Computed values

At the LAK + Landauer transport level, W solutes at the coherent Σ3 (112) twin, tilt axis [1-10], in bcc Mo (substitutional solute on the Mo site, 8.22 atoms nm⁻²) (remark: the same calculation in r2SCAN missed its lab check on pure metals' clean boundaries; the solute hardly binds there; the solute's site lies off the boundary plane; may not be converged) shows a change in specific resistance relative to the clean grain boundary of 0.069 fΩ m², a RA of 0.745 fΩ m², a mean reflection coefficient for electrons of 46.2 % and a specific Landauer conductance (per unit area) of 0.6199 ×10¹⁵ S/m². At the LAK + Landauer transport level, Mo at the [0001]-tilt Σ7 (21-30) symmetric grain boundary in hcp Ru (substitutional solute on the Ru site, 1.64 atoms nm⁻²) (remark: the same calculation in r2SCAN missed its lab check on pure metals' clean boundaries; may not be converged) shows a change in specific resistance relative to the clean grain boundary of 0.037 fΩ m², a RA of 0.616 fΩ m², a mean reflection coefficient for electrons of 47.5 % and a specific Landauer conductance (per unit area) of 0.7714 ×10¹⁵ S/m². At the LAK + Landauer transport level, C at an interstitial site of the Σ9(221)[1-10] STGB in RuAl with the CsCl structure (GB solute coverage = 1.25 atoms nm⁻²) (remark: the same calculation in r2SCAN missed its lab check on pure metals' clean boundaries; may not be converged) shows a change in specific resistance relative to the clean grain boundary of 0.233 fΩ m², a RA of 1.13 fΩ m², a mean reflection coefficient for electrons of 60.9 % and a specific Landauer conductance (per unit area) of 0.5376 ×10¹⁵ S/m². At the LAK + Landauer transport level, Cl segregated at the fcc Ir Σ5 (310)[001] symmetric tilt GB (substitutional solute on the Ir site, 1.07 atoms nm⁻²) (remark: the same calculation in r2SCAN missed its lab check on pure metals' clean boundaries; may not be converged) shows a change in specific resistance relative to the clean grain boundary of 0.009 fΩ m², a RA of 0.829 fΩ m², a mean reflection coefficient for electrons of 62.5 % and a specific Landauer conductance (per unit area) of 0.7544 ×10¹⁵ S/m². According to LDA + Landauer transport, Mn at the Σ11 (113)[1-10] symmetric tilt grain boundary in fcc Cu (substituting for Cu, 3.14 solute atoms per nm²) (remark: the same calculation in r2SCAN missed its lab check on pure metals' clean boundaries; what a magnetic solute adds depends strongly on the functional; may not be converged) has a change in specific resistance relative to the clean grain boundary of 0.177 fΩ m², a RA of 0.241 fΩ m², a mean reflection coefficient for electrons of 21.5 % and a specific Landauer conductance (per unit area) of 0.8927 ×10¹⁵ S/m². At the r²SCAN + Landauer transport level, C (interstitial) at a grain boundary in NiAl (CsCl prototype, asymmetric Σ75, (3 -4 0)/(2 -11 10), 52.2°) (MLFF-screened site, rank 2 out of 108 counting from the most stable, areal solute concentration 0.81 atoms/nm²) (remark: this method missed its lab check on pure metals' clean boundaries; may depend on the cell's size; may not be converged) shows a change in specific resistance relative to the clean grain boundary of 0.072 fΩ m², a RA of 0.794 fΩ m², a mean electron reflection probability for incidence from the (3 -4 0) grain of 44.8 %, a mean electron reflection probability for incidence from the (2 -11 10) grain of 45.3 % and a specific Landauer conductance (per unit area) of 0.5666 ×10¹⁵ S/m². At the r²SCAN + Landauer transport level, Ni on the Si site at the Σ11 (113)[1-10] symmetric tilt grain boundary of fluorite-structured CoSi2 (GB solute coverage = 1.07 atoms nm⁻²) (remark: this method missed its lab check on pure metals' clean boundaries; may not be converged) shows a change in specific resistance relative to the clean grain boundary of -0.33 fΩ m², a RA of 1.66 fΩ m², a mean reflection coefficient for electrons of 57.0 % and a specific Landauer conductance (per unit area) of 0.3444 ×10¹⁵ S/m². At the LAK + Landauer transport level, Ti segregated at the fcc Rh Σ5 (310)[001] symmetric tilt GB (substitutional solute on the Rh site, 1.09 atoms nm⁻²) (remark: the same calculation in r2SCAN missed its lab check on pure metals' clean boundaries; may not be converged) shows a change in specific resistance relative to the clean grain boundary of 0.039 fΩ m², a RA of 0.542 fΩ m², a mean reflection coefficient for electrons of 56.3 % and a specific Landauer conductance (per unit area) of 1.040 ×10¹⁵ S/m². According to r²SCAN + Landauer transport, Cl substituting for Si at the (011) twin boundary in MnP-type NiSi (1.51 solute atoms per nm²) (remark: this method missed its lab check on pure metals' clean boundaries; may not be converged) has a change in specific resistance relative to the clean grain boundary of 0.2 fΩ m², a RA of 2.04 fΩ m², a mean reflection coefficient for electrons of 53.4 % and a specific Landauer conductance (per unit area) of 0.2622 ×10¹⁵ S/m². At the PBEsol + Landauer transport level, Al substituting for Sc at the asymmetric 35.4° grain boundary (1 -4 1)/(-11 -4 5) (Σ27) in L12 Al3Sc (most stable configuration found, antisite areal density 0.94 nm⁻²) (remark: the same calculation in r2SCAN missed its lab check on pure metals' clean boundaries; includes any change in the boundary's own structure) shows a change in specific resistance relative to the clean grain boundary of -0.122 fΩ m².